First-principles data

According to HSE, the (100) surface of tetragonal Y₃Fe₂B₂N₃ (I4/mmm) (slab thickness = 3.4 Å) (remark: doubtful) has a DOS spin polarization near EF of 6.58 %.
According to MVS, Nb substituting for Sr in perovskite SrFeO₃ (1/8 substitution) (remark: doubtful) has a DOS spin polarization near EF of 53.52 %.
At the HISS level, the (110) surface of orthorhombic Co₂Ni₂GeSi₃ (Fmm2) (slab thickness = 11.0 Å) (remark: doubtful) shows a DOS spin polarization near EF of 22.25 %.
At the HSE level, the (110) surface of MnPd2Sn (Fm-3m) (6.7 Å film) (remark: doubtful) shows a DOS spin polarization near EF of -10.03 %.
At the r²SCAN level, the (110) surface of MnNiSn (F-43m) (8.2 Å film) (remark: doubtful) shows a DOS spin polarization near EF of 22.07 %.
At the rVV10 level, Te substituting for Se (site 3 of 4) in orthorhombic Nb₂WReSe₈ (Pmm2) (1/16 substitution) shows a DOS spin polarization near EF of 2.07 %.
At the r²SCAN level, Ag substituting for Cu in Ba2IrCuO6 (Fm-3m) (1 in 4) shows a DOS spin polarization near EF of 17.15 %.
According to DFT-LDA, TaMn2Ge (P4/mmm) (remark: doubtful: the average over energy may be far from the value at the Fermi level itself, and can even change the other way) has a DOS spin polarization near EF of -35.56 %.
At the r²SCAN level, a neutral native Sc interstitial in tetragonal Sc₂Mn₂CSi₂ (I4/mmm) (35-atom simulation cell) shows a DOS spin polarization near EF of 3.90 %.
At the r²SCAN level, tetragonal TiAu₅Zn₄ (P4/mmm) shows a DOS spin polarization near EF of 11.77 %.
At the GGA-PBEsol level, the (001) surface of orthorhombic NdCoGe₂ (Cmcm) (slab thickness = 4.1 Å) shows a DOS spin polarization near EF of 57.10 % and a largest local spin magnetic moment μ_spin of 3.335 μ_B.
At the r2SCAN+rVV10 level, cubic Tl₂VF₆ (Fm3̄m) shows a DOS spin polarization near EF of 100 % and a largest local spin magnetic moment μ_spin of 0.887 μ_B.
According to HSE, neutral antisite Ga on the Eu sublattice in tetragonal EuGa₄ (I4/mmm) (25-atom simulation cell) has a DOS spin polarization near EF of 5.69 %, a total spin moment ms of the cell of 27.91 μ_B and a largest local spin magnetic moment μ_spin of 6.964 μ_B.
At the rVV10 level, Re substituting for Mn in rhombohedral Ge₂MnSe₄ (R3̄m) (1/4 substitution) (remark: doubtful: two programs disagree under rVV10) shows a DOS spin polarization near EF of 3.90 % and a total spin moment ms of the cell of 9.008 μ_B.
At the GGA-PBEsol level, Y substituting for Zr (site 1 of 2) in tetragonal ordered Hf₀.₂Zr₀.₈Co (P4/mmm) (1/16 substitution) (remark: doubtful: the average over energy may be far from the value at the Fermi level itself, and can even change the other way) shows a DOS spin polarization near EF of -1.89 %.
At the HSE06+D3(BJ) level, Sb substituting for Se (site 4 of 5) in trigonal Mo₃VS₃Se₅ (P3m1) (1/15 substitution) (remark: doubtful: the cells may be in different spin or electronic states, so their differences needn't come from the stated change) shows a DOS spin polarization near EF of 46.34 % and a total spin moment ms of the cell of 2.074 μ_B.